## CoPt3 (Pm-3m), Co 2p core level, reference: CoTe2, in space group 164
DFT-r2SCAN results
ΔBE: 0.34 eV
initial-state contribution to the binding energy shift: 0.83 eV